Calculations on a neutral C vacancy (site 1 of 6) in SnSi5C6 in P3m1, No. 156 (48-atom supercell, elemental reference states) with GGA-PBEsol yield a formation energy E_f of 3.88 eV.
Calculations on a neutral Sn vacancy (site 2 of 4) in Sn4Ge7Si in P3m1, No. 156 (36-atom supercell, elemental reference states) with GGA-PBEsol yield a formation energy E_f of 1.75 eV.
Calculations on a neutral S vacancy (site 1 of 7) in W4S7Se in Pm, No. 6 (24-atom supercell, elemental reference states) with PET-OMat-S+D3(BJ) (machine-learned potential) yield a formation energy E_f of 3.61 eV.
Calculations on a neutral native Cl interstitial in rock-salt AgCl in Fm-3m, No. 225 (32-atom cell, Ag-rich growth conditions) with GGA-PBEsol yield a formation energy E_f of 1.45 eV.
Calculations on a neutral Ti vacancy (next to 2 C and 4 N) in Ti2CN in Pmmn, No. 59 (32-atom supercell, elemental reference states) with PET-OMAD-S (machine-learned potential) yield a formation energy E_f of 5.94 eV.
Calculations on a neutral Si-on-S antisite defect (next to 2 Si) in SnSiS4 in P-4m2, No. 115 (24-atom supercell, elemental reference states) with DFT-LDA yield a formation energy E_f of 2.84 eV.
Calculations on a neutral Bi vacancy in SnBiSbTe4 in C2/m (42-atom cell, from the pure elements) with PET-OMat-S (machine-learned potential) (remark: doubtful: it includes the strain energy of another functional's geometry) yield a formation energy E_f of 1.57 eV.
Calculations on a neutral Al vacancy in B2 AlIr in Pm-3m (32-atom cell, Ir-rich) with MACE-MPA-0 (machine-learned potential) yield a formation energy E_f of 0.63 eV.
With DFT-LDA, we obtain for a neutral Al vacancy (site 4 of 4) in Ga4Al4P3As5 in Pm, No. 6 (32-atom supercell, elemental reference states) (remark: doubtful: it includes the strain energy of another functional's geometry) a formation energy E_f of 4.48 eV.
Calculations on a neutral Ag vacancy (6-fold site) in SrAg4AsSb in R3m, No. 160 (28-atom supercell, elemental reference states) with GGA-PBEsol yield a formation energy E_f of 0.28 eV.
With PET-OMat-S+D3(BJ) (machine-learned potential), we obtain for a neutral Bi vacancy (site 6 of 6) in Bi3TeSe2 in P3m1, No. 156 (36-atom supercell, elemental reference states) a formation energy E_f of 1.56 eV.
With GGA-PBEsol, we obtain for a neutral Mg vacancy in B2 MgTl (32-atom cell, Tl-rich growth conditions) a formation energy E_f of 0.27 eV.
With GGA-PBE, we obtain for a neutral Ta vacancy (site 2 of 2) in Hf2Ta3C5 in C2/m, No. 12 (30-atom supercell, elemental reference states) a formation energy E_f of 5.32 eV.
With LAK, we obtain for a neutral O vacancy (site 3 of 4) in Sn3GeO8 in Pmmm, No. 47 (24-atom supercell, elemental reference states) (remark: doubtful: it includes the strain energy of another functional's geometry) a formation energy E_f of 4.94 eV.
Calculations on a neutral S-on-Mo antisite in TiMoS3Se in P3m1 (24-atom cell, from the pure elements) with PBE+D3(BJ) yield a formation energy E_f of 5.41 eV.
Calculations on a neutral Nb vacancy in NbCo2 in Fd-3m, No. 227 (24-atom cell, Co-rich growth conditions) with GGA-PBEsol yield a formation energy E_f of 1.90 eV.
With GGA-PBEsol, we obtain for a neutral Ge interstitial in SnGeSi10 in Cm (36-atom cell, from the pure elements) (remark: doubtful) a formation energy E_f of 2.86 eV.
Calculations on a neutral native O interstitial in WO3 in P-42_1m, No. 113 (32-atom cell, O-rich growth conditions) with GGA-PBE (remark: doubtful: it includes the strain energy of another functional's geometry) yield a formation energy E_f of 3.39 eV.
Calculations on a neutral Ge vacancy in beta-Ge3N4 in P63/m (28-atom cell, Ge-rich) with GGA-PBE (remark: doubtful: it includes the strain energy of another functional's geometry) yield a formation energy E_f of 8.03 eV.
With DFT-LDA, we obtain for a neutral Mg vacancy in MgZn2Se3 in P3m1, No. 156 (24-atom supercell, elemental reference states) (remark: doubtful: it includes the strain energy of another functional's geometry) a formation energy E_f of 4.65 eV.
Calculations on a neutral Co vacancy (next to 6 Co, 1 Ge and 6 Si) in Co4GeSi3 in R3 (32-atom cell, from the pure elements) with GGA-PBE yield a formation energy E_f of 1.38 eV.
Calculations on a neutral Rh vacancy in pyrite-type RhTe2 (24-atom cell, Te-rich growth conditions) with GGA-PBEsol yield a formation energy E_f of -0.28 eV.
With GGA-PBE, we obtain for a neutral Ta vacancy in C15 Laves phase TaV2 (24-atom cell, Ta-rich growth conditions) a formation energy E_f of 5.39 eV.
With r²SCAN, we obtain for a neutral In vacancy in Ag3In in P-3m1, No. 164 (36-atom cell, Ag-rich growth conditions) a formation energy E_f of 0.16 eV.